DFT results

Within DD-PBE0 on HSE06 geometries, the vacancy-Al pair (V_{Zn}–Al_{Zn}) in zinc(II) oxide (charge 0, spin 1/2, about C1 symmetry, nucleus: Zn with 4 O at 1.93 to 2.00 Å, 2.0 Å from the atom with the most spin) (remark: the isotropic part lacks core polarization) is found to have an isotropic hyperfine coupling constant of ⁶⁷Zn of -17.9 MHz and a b(⁶⁷Zn) (hyperfine convention A∥ = a + 2b) of -1.70 MHz. The Zn-As pair (Zn_{Si}–As_{Si}) in silicon (charge 0, spin 1/2, about Cs symmetry, nucleus: Zn with 3 Si at 2.34 to 2.42 Å and 1 As at 2.45 Å, part of the defect, 2.41 Å from the atom with the most spin) was studied in r2SCAN on HSE06 geometries (remark: the isotropic part lacks core polarization), where its isotropic hyperfine coupling constant of ⁶⁷Zn equals -13.6 MHz and its b(⁶⁷Zn) (hyperfine convention A∥ = a + 2b) equals 9.03 MHz. Within PBEsol on HSE06 geometries, Ga-site Sb in IGZO (P2/m) (Ga and Zn ordered in rows, charge +1, spin 1/2, about Cs symmetry, nucleus: Zn with 4 O at 1.95 to 2.03 Å, 3.25 Å from the atom with the most spin, mean of 2 alike) (remark: this charge is never the stable one; the isotropic part lacks core polarization) is found to have an isotropic hyperfine coupling constant of ⁶⁷Zn of 8.52 MHz and a b(⁶⁷Zn) (hyperfine convention A∥ = a + 2b) of 0.16 MHz.